Task: estimate the RPBE result for a vanadium film strained to the in-plane lattice constant of bare cubic TaN(100) (remark: the same calculation in r2SCAN+rVV10 missed its lab check on wetting; depends on the slab's thickness, as the crystal is unstable; a layer relaxed to another structure in this method; includes a change of the substrate itself; a soft, vacancy-free slab, unlike the real crystal).
Answer: film growth energy per atom for monolayer 2, referenced to the relaxed bulk metal -0.52 eV